gas-phase ion-pair formation e⁻ + Sc(NMe2)2(OH) → Sc(NMe2)2⁺ + OH⁻ + e⁻ by CCSD(T)//ωB97X-D3(BJ) (remark: not checked against measurements) -> thermochemical onset at 0 K 9.25 eV
the gas-phase dissociative electron attachment e⁻ + SbMe2(NEtMe) → SbMe(NEtMe) + CH3⁻ by ωB97M-V//ωB97X-D3(BJ) (remark: not checked against measurements) -> thermochemical onset at 0 K 2.40 eV
gas-phase electron-impact dissociative ionization e + Mn(SiH3)(CO)4 → Mn(SiH3)(CO)3⁺ + CO + 2e by r2SCAN-D4//ωB97X-D3(BJ) (remark: not checked against measurements; a ground state's spin is unsure) -> thermochemical onset at 0 K 10.23 eV
gas-phase dissociative electron attachment e⁻ + Se(NH2)(NEt2) → Se(NEt2) + NH2⁻ by ωB97M-V//ωB97X-D3(BJ) (remark: not checked against measurements) -> thermochemical onset at 0 K 1.52 eV
gas-phase dissociative ionization e⁻ + Mo(vtms)(CO)4 → Mo(CO)4 + SiMe3(vinyl)⁺ + 2 e⁻, vtms: vinyltrimethylsilane by PBE0-D3(BJ)//ωB97X-D3(BJ) (remark: not checked against measurements; a structure keeps a stray imaginary mode) -> thermochemical onset at 0 K 10.51 eV
the gas-phase dissociative ionization e⁻ + CoCp(thf) → Co(thf)⁺ + Cp + 2 e⁻, thf: tetrahydrofuran by B2GP-PLYP-D3(BJ)//ωB97X-D3(BJ) (remark: not checked against measurements) -> thermochemical onset at 0 K 9.16 eV
the gas-phase dissociative ionization e⁻ + YCp2H → YCp2 + H⁺ + 2 e⁻ by B2GP-PLYP-D3(BJ)//ωB97X-D3(BJ) (remark: not checked against measurements) -> thermochemical onset at 0 K 16.71 eV
the gas-phase dissociative electron attachment e⁻ + BCl2(NC4H8) → BCl2⁻ + NC4H8, ligand: pyrrolidino by ωB97M-V//ωB97X-D3(BJ) (remark: not checked against measurements) -> thermochemical onset at 0 K 4.04 eV
gas-phase ion-pair formation e⁻ + Co(CO)2(NO)(NMe3) → Co(CO)(NO)(NMe3)⁻ + CO⁺ + e⁻ by B2GP-PLYP-D3(BJ)//ωB97X-D3(BJ) (remark: not checked against measurements) -> thermochemical onset at 0 K 15.05 eV
gas-phase dissociative ionization e⁻ + Zr(NH2)2(NMe2) → Zr(NH2)2 + NMe2⁺ (rearranged) + 2 e⁻ by r2SCAN-D4//ωB97X-D3(BJ) (remark: not checked against measurements; a ground state's spin is unsure) -> thermochemical onset at 0 K 9.88 eV
gas-phase ion-pair formation e⁻ + MoF5(SMe) → MoF5⁻ + SMe⁺ (rearranged) + e⁻ by B2GP-PLYP-D3(BJ)//ωB97X-D3(BJ) (remark: not checked against measurements) -> thermochemical onset at 0 K 6.28 eV
dipolar dissociation (DD) channel e⁻ + SbCl2(NiPr2) → Cl⁻ + [SbCl(NiPr2)]⁺ + e⁻ (gas phase) by ωB97M-V//ωB97X-D3(BJ) (remark: not checked against measurements) -> thermochemical onset at 0 K 6.59 eV